Computed values

According to optB86b-vdW, PbCd4S4Se in R3m, #160 (remark: doubtful: it includes the strain energy of another functional's geometry) has a ΔHf of -0.59 eV/atom.
At the r2SCAN level, TiMoIr3Co3 in P-4m2 shows a ΔHf of -0.27 eV/atom.
At the PBEsol level, YKSTe in R3m shows a ΔHf of -1.61 eV/atom.
At the r2SCAN+D3(BJ)-ATM+SOC level, SnNb2Ti in P4_2/mmc, #131 shows a ΔHf of -0.26 eV/atom.
At the vdW-DF3-opt2 level, Zn3Sb6Se2S in Cm, #8 (remark: doubtful: it includes the strain energy of another functional's geometry) shows a ΔHf of -0.23 eV/atom.
According to LAK, Sn2Ca2SiP in P4mm, #99 (remark: doubtful: it includes the strain energy of another functional's geometry) has a ΔHf of -0.39 eV/atom.
At the LDA level, TiCa2GeO6 in Fm-3m, #225 shows a ΔHf of -3.10 eV/atom.
At the PET-OMat-S+D3(BJ) (machine-learned potential) level, SrNa2I4 in C2/m, #12 shows a ΔHf of -1.71 eV/atom.
According to r2SCAN+D3(BJ), ordered Cd1.5Zn1.5OTe2 in Cm, #8 has a ΔHf of -0.57 eV/atom.
According to MACE-MPA-0 (machine-learned potential), RuScBa2O6 in Fm-3m, #225 (remark: not the ground state) has a ΔHf of -2.59 eV/atom.
At the HSE06 level, AgBS2 in C2/m shows a ΔHf of -0.16 eV/atom.
According to PET-OMat-S (machine-learned potential), Al3Ti2Hf2 in P6/mmm, #191 has a ΔHf of -0.39 eV/atom.
According to r2SCAN-L, WP in P63/mmc (started as NiAs type) has a ΔHf of -0.28 eV/atom.
According to PET-MAD-S 1.6+D3(BJ) (machine-learned potential), GaKSi in P6_3/mmc, #194 has a ΔHf of -0.21 eV/atom.
At the r2SCAN level, TiWNb2C4 in Cm, #8 shows a ΔHf of -0.24 eV/atom.
At the r2SCAN level, RbBTiO4 in F-43m, #216 shows a ΔHf of -2.85 eV/atom.
According to vdW-DF-cx, ordered Hf0.5Zr1.5Au in P4mm, #99 has a ΔHf of -0.45 eV/atom.
According to MS2, ordered MgSe0.5Te0.5 in P4/mmm, #123 has a ΔHf of -1.06 eV/atom.
At the PET-OMat-S (machine-learned potential) level, Ti4CN3 in I4/mmm, #139 shows a ΔHf of -1.58 eV/atom.
According to r2SCAN, PbCd2S3 in P6_3mc, #186 has a ΔHf of -0.68 eV/atom.
At the HSE06 level, BiTa5 in Cmmm, #65 shows a ΔHf of 0.07 eV/atom.
At the PET-OMat-S+D3(BJ) (machine-learned potential) level, LiCsSe in P4/nmm, #129 shows a ΔHf of -1.25 eV/atom.
According to r2SCAN, PbGaFe in F-43m, #216 (remark: not the ground state) has a ΔHf of 0.34 eV/atom.
According to r2SCAN, Hg4Cd2STe5 in P3m1, #156 has a ΔHf of -0.31 eV/atom.